rev-vdW-DF2 gives the N2H4/cubic TaN(100) adsorption system (bare surface, distorted) (undissociated, 0.65 molecules/nm²) (remark: the thin slab distorts; the surface is metastable, as it has a lower form) a min. d(N–Ta), adsorbate N to surface Ta of 2.35 Å.